Calculated properties

* reaction of TaCl₂F₃ with HCl to form TaCl₃F₂ and HF in the gas phase: ωB97X-D3(BJ) Ta-Cl distance (new bond in the first product) 2.27 Å, Ta-Cl Mayer bond order (new bond in the first product) 1.20, Hirshfeld charge on the Ta in the first product 0.74 e, H-F distance (new bond in the second product) 0.93 Å, H-F Mayer bond order (new bond in the second product) 0.97